Simulation summary

We ran HSE06 on V<sub>Te</sub><sup>×</sup> (site 1 of 2) in Pb<sub>7</sub>Se<sub>4</sub>Te<sub>3</sub> (No. 71) (28 atoms per supercell, pure elements as reference) (remark: doubtful: it includes the strain energy of another functional's geometry) and found that its ΔE<sub>f</sub> is 2.24 eV. We ran PBEsol on a neutral Ge-on-Si antisite in SiGe (P3m1) (36-atom cell, Si-rich) and found that its ΔE<sub>f</sub> is -0.07 eV.